[HSEsol] tetragonal AlLiSiS4 in No. 82: theoretical smallest valence-to-conduction band separation at the same k-point = 4.50 eV, density = 2.17 g/cc, energy relative to competing phases = 8 meV per atom
[HSE06+D3] rhombohedral YOF in No. 166, spin-paired calculation: E_form = -4.10 eV/atom
[r2SCAN meta-GGA] tetragonal PdCo2Ti in No. 123: volume = 12.8 Å3/atom
[r2SCAN meta-GGA] tetragonal Co2ThAs2 in No. 129: volume = 16.2 Å3/atom
[r2SCAN meta-GGA] orthorhombic Fe2Mn3B2 in No. 38: volume = 10.1 Å3/atom
[GGA-PBE] monoclinic FeTaAs4 in No. 8: volume = 17.0 Å3/atom
[r2SCAN meta-GGA] hexagonal BeHfSi in No. 194: volume = 14.0 Å3/atom
[spin-polarised G0W0 from HSE06] CsVO2 in I-42d, start: HSE06: separation between the conduction band edge and the lowest unoccupied d level in G₀W₀ starting from HSE06 = 0.00 eV
[r2SCAN meta-GGA] rhombohedral TlCdN3O6 in No. 146: magnetic moment per atom = 0.00 μ_B/atom
[r2SCAN+rVV10] rhombohedral Cu3Cs3Sb2 in No. 166: E_form = -0.28 eV/atom
[r2SCAN+D4] monoclinic PtSeI in No. 10: E_form = -0.20 eV/atom
[r2SCAN+U] triclinic NbMnO3 in No. 2: magnetic moment per atom = 0.00 μ_B/atom
[r2SCAN meta-GGA] triclinic CrVO7As in No. 1: E_form = -1.91 eV/atom
[r2SCAN+U] hollandite-type Cr4KO8: volume = 10.8 Å3/atom
[GGA-PBE] Cs4BaS3 in Cmcm: volume = 54.6 Å3/atom
[r2SCAN meta-GGA] orthorhombic CsAsO3 in No. 20: density = 4.06 g/cc, energy relative to competing phases = 18 meV per atom, E_coh per atom = 4.07 eV/atom
[GGA-PBE] CsZn2F5 in P-62m: volume = 17.2 Å3/atom
[rev-vdW-DF2] trigonal Sn3Ge2As2Te5 in No. 156: E_form = -0.14 eV/atom
[r2SCAN+rVV10] hexagonal TaPa3Sb5 in No. 193: volume = 24.7 Å3/atom
[r2SCAN meta-GGA] orthorhombic SnGa2Co3 in No. 65: E_form = -0.08 eV/atom
[a learned potential, on a structure that the potential relaxed and DFT didn't] rhombohedral Fe3Bi4SbO13 in No. 160: MLIP-relaxed volume (no DFT relaxation) = 12.87 Å3/atom, MLIP formation energy (MLIP-relaxed structure, no DFT relaxation) = -1.362 eV/atom, ΔE_MLIP vs. competing phases (MLIP-relaxed, not DFT-relaxed) = 125 meV per atom
[HSE06 hybrid DFT] orthorhombic Bi3LiO4I2 in No. 63: theoretical band gap Eg = 2.73 eV
[r2SCAN meta-GGA] rhombohedral Ga8Co9Ge2 in No. 166: magnetic moment per atom = 0.12 μ_B/atom
[r2SCAN+U fit to orders] Sr2MnAlO5 in Ima2, transition: Néel: mean-field Néel temperature T_N from energy mapping = 93 K, Curie–Weiss temperature ΘCW from exchange parameters fitted to magnetic orderings = -93 K, spin-wave bandwidth (total-energy mapping method) = 12 meV, magnon velocity vm by energy-mapping analysis = 5.1 km/s